Calculated properties

formula, system, method, remark, result
interfacial V at coincident Cu(111)/Ru(0001), "solute on the most compressed Cu site, 1 solute per 0.72 nm², 13:12 surface-cell match, 16.1° rotation, Ru strained -2.7% and -2.7%", r2SCAN, "not checked against measurements; an idealized interface, with no sites tried inside the Ru", segregation energy from a substitutional site in bulk Cu (negative if bound) 0.01 eV
La at the Σ5 (310)[001] symmetric tilt grain boundary in fcc Cu, "substituting for Cu 1.1 Å from the boundary plane, one solute atom per 0.81 nm²", r2SCAN, this method missed its lab check, segregation energy from a substitutional site in bulk Cu (negative if bound) -1.50 eV
yttrium at the coincidence-lattice interface of copper (111) with the aluminum-terminated (0001) face of α-phase Al2O3, "solute coverage 1 atom per 0.72 nm², 13:4 coincidence cell, 13.9° rotation, Al2O3 strained -4.2% and -4.2%", r2SCAN, "not checked against measurements; an idealized interface, with no sites tried inside the Al2O3; the cell's two interfaces act on each other across the thin layer; a lower, rearranged form isn't counted", segregation energy from a substitutional site in bulk Cu (negative if bound) (most stable site) -3.45 eV
P at the Cu(111)/Al-terminated wurtzite AlN(0001) coincidence interface, "solute coverage 1 atom per 0.72 nm², 13:9 coincidence cell, 13.9° rotation, AlN strained -2.2% and -2.2%", r2SCAN, "not checked against measurements; an idealized interface, with no sites tried inside the AlN", segregation energy from a substitutional site in bulk Cu (negative if bound) (most stable site) -0.89 eV
tin at the coincidence-lattice interface between the (001) faces of Cu and TiN, "substituting at the Cu site of greatest compression, areal density one solute per 0.83 nm², 13:9 cell matching, rotation angle 33.7°, TiN in-plane strains of 1.5% and 1.5%", r2SCAN, "not checked against measurements; an idealized interface, with no sites tried inside the TiN", segregation energy from a substitutional site in bulk Cu (negative if bound) -0.33 eV
Sc dopant at the coincident-lattice interphase boundary between Cu(111) and body-centred cubic Ta(110), "substitutional Cu site, distance to interface 3.1 Å, area per solute atom 0.78 nm², surface unit cell ratio 14:10, rotation angle 10.2°, Ta strain 3.1% and -2.7%", r2SCAN, "not checked against measurements; an idealized interface, with no sites tried inside the Ta", segregation energy from a substitutional site in bulk Cu (negative if bound) -0.29 eV